Simulation summary

| compound | functional | valence-band-edge weight projected onto tin s orbitals [%] |
|---|---|---|
| ilmenite TiSnO₃ | PBEsol | 43 |